InMg5 in R32 was studied in r²SCAN, where its mass density equals 2.91 g/cm^3, its energy above the convex hull of competing phases equals 18 meV/atom, its E_coh equals 1.88 eV per atom and its electronic DOS g(EF) equals 0.35 per eV per atom.
MgPbSe2 in Pmn21 was studied in LDA, where its magnetization M equals 0.00 μB/atom.
BaPdAg in P213 was studied in GGA-PBE, where its atomic volume equals 30.1 Å³ per atom.
Au7Ge2K4 in R-3m was studied in r²SCAN, where its current spin polarization P (majority minus minority) equals 0.0 %, its ħω_p (minimum over directions) equals 2.20 eV, its intraband plasma frequency maximised over crystal directions equals 3.20 eV, its ρλ figure of merit equals 42.7 10⁻¹⁶ Ω m², its best-axis ρλ product equals 29.7 10⁻¹⁶ Ω m² and its product of bulk resistivity and mean free path along the least favourable axis equals 54.7 10⁻¹⁶ Ω m².